According to r2SCAN+SOC, holes in Ba3SrO4 (Cmmm) has a highest power factor over relaxation time (with a coefficient of at least 100 microvolt per K, 300 K) of 14 ×10¹⁰ W/(m K² s).

According to HSE06+SOC, holes in AgIO4 (I41/a) has a highest power factor over relaxation time (300 K) of 13 ×10¹⁰ W/(m K² s), a highest power factor over relaxation time (600 K) of 14 ×10¹⁰ W/(m K² s) and a highest power factor over relaxation time (900 K) of 12 ×10¹⁰ W/(m K² s).

According to r2SCAN+SOC, conduction electrons in monoclinic Ca₂LaSbO₆ (P2₁/c) has a highest power factor over relaxation time (with a coefficient of at least 100 microvolt per K, 300 K) of 4.0 ×10¹⁰ W/(m K² s).

At the r2SCAN+SOC level, p-type carriers in rhombohedral potassium tetraselenoantimonate (R3c) shows a highest power factor over relaxation time (300 K) of 8.4 ×10¹⁰ W/(m K² s), a highest power factor over relaxation time (600 K) of 18 ×10¹⁰ W/(m K² s) and a highest power factor over relaxation time (900 K) of 21 ×10¹⁰ W/(m K² s).

According to r2SCAN+SOC, p-type carriers in tetragonal ordered HgTe₀.₇₅S₀.₂₅ (P4̄m2) (remark: The undoped crystal's own electrons and holes change the coefficient by 10 μV/K or more up to 10¹⁹ per cm³ at 300 K, up to 10²⁰ at 600 K and up to 10²⁰ at 900 K, and the second set's often at heavier doping and lower temperature too. Those values, of which some even have their sign reversed, hang on the gap, and on giving electrons and holes the same relaxation time. r2SCAN usually makes a gap too narrow. HSE06 gives these bands a gap of 0.02 eV) has a highest power factor over relaxation time (with a coefficient of at least 100 microvolt per K, 900 K) of 20 ×10¹⁰ W/(m K² s).

According to HSE06+SOC, electrons in baddeleyite-type NbON (P21/c) has a highest power factor over relaxation time (with a coefficient of at least 100 microvolt per K, 300 K) of 12 ×10¹⁰ W/(m K² s).

According to HSE06+SOC, p-type carriers in orthorhombic Ag₂CdGeS₄ (Pmn2₁) has a highest power factor over relaxation time (300 K) of 7.9 ×10¹⁰ W/(m K² s), a highest power factor over relaxation time (600 K) of 24 ×10¹⁰ W/(m K² s) and a highest power factor over relaxation time (900 K) of 37 ×10¹⁰ W/(m K² s).

According to r2SCAN+SOC, p-type carriers in trigonal diarsenic triselenide (P3̄m1) (remark: The undoped crystal's own electrons and holes change the coefficient by 10 μV/K or more up to 10¹⁸ per cm³ at 600 K and up to 10¹⁹ at 900 K, and the second set's often at heavier doping and lower temperature too. Those values, of which some even have their sign reversed, hang on the gap, and on giving electrons and holes the same relaxation time. r2SCAN usually makes a gap too narrow. HSE06 gives these bands a gap of 0.83 eV) has a highest power factor over relaxation time (300 K) of 28 ×10¹⁰ W/(m K² s), a highest power factor over relaxation time (600 K) of 71 ×10¹⁰ W/(m K² s) and a highest power factor over relaxation time (900 K) of 100 ×10¹⁰ W/(m K² s).

At the HSE06+SOC level, p-type carriers in triclinic ZnInGaTeS₃ (P1) shows a highest power factor over relaxation time (300 K) of 16 ×10¹⁰ W/(m K² s), a highest power factor over relaxation time (600 K) of 33 ×10¹⁰ W/(m K² s) and a highest power factor over relaxation time (900 K) of 42 ×10¹⁰ W/(m K² s).

At the HSE06+SOC level, conduction electrons in rock-salt aluminium nitride shows a highest power factor over relaxation time (with a coefficient of at least 100 microvolt per K, 600 K) of 25 ×10¹⁰ W/(m K² s).

At the r2SCAN+SOC level, holes in Sr3SeS2 (Immm) shows a highest power factor over relaxation time (300 K) of 6.7 ×10¹⁰ W/(m K² s), a highest power factor over relaxation time (600 K) of 24 ×10¹⁰ W/(m K² s) and a highest power factor over relaxation time (900 K) of 44 ×10¹⁰ W/(m K² s).

According to r2SCAN+SOC, electrons in LaCuSnSe3 (P21/m) (remark: The undoped crystal's own electrons and holes change the coefficient by 10 μV/K or more up to 10¹⁸ per cm³ at 900 K, and the second set's often at heavier doping and lower temperature too. Those values hang on the gap, and on giving electrons and holes the same relaxation time. r2SCAN usually makes a gap too narrow) has a highest power factor over relaxation time (300 K) of 4.8 ×10¹⁰ W/(m K² s), a highest power factor over relaxation time (600 K) of 11 ×10¹⁰ W/(m K² s) and a highest power factor over relaxation time (900 K) of 17 ×10¹⁰ W/(m K² s).